formula	symmetry	theory	basal-plane hole effective mass [m0]	effective hole mass along the crystallographic c axis [m0]
CsPb	I41/acd	r2SCAN	0.97	0.52